| formula | space group | method | remark | bulk over shear modulus | longitudinal sound speed [km/s] | transverse sound speed [km/s] | mean sound speed [km/s] | Debye temperature [K] | minimum lattice thermal conductivity [W/(m K)] |
|---|---|---|---|---|---|---|---|---|---|
| monoclinic Ca3BiMn4O12 | #6 | r2SCAN+U | metallic, and in good metals electrons carry most of the heat | 2.06 | 7.19 | 3.90 | 4.35 | 586 | 1.7 |
| tetragonal Sc4NbCo5 | #123 | DFT-r2SCAN | metallic, and in good metals electrons carry most of the heat | 1.69 | 5.77 | 3.32 | 3.69 | 441 | 1.1 |